Calculated properties

| compound | system | functional | remark | activation barrier (from the adsorbed state) [eV] | transition-state energy (relative to the separated reactants) [eV] | reverse barrier (from the adsorbed products) [eV] | overall barrier (largest rise from any state to a later one, desorption included) [eV] |
|---|---|---|---|---|---|---|---|
| hydroxylated (0001) surface of α-quartz SiO$_2$ with 9.7 geminal silanol groups nm⁻² | etch step (*O)2SiF(OH) + HF(g) + HF(g) → (*O)SiF2(OH) + *OH + HF(g) (HF breaking the Si-O back bond, with a second HF as the proton's relay), periodic surface cell, 1.44 nm² in area | HSE06-D3(BJ)//r2SCAN+rVV10 | r2SCAN+rVV10 missed its lab check on barriers; a higher saddle may lie on the way; the saddle may be that of another motion | 1.75 | 0.66 | 1.15 | 1.87 |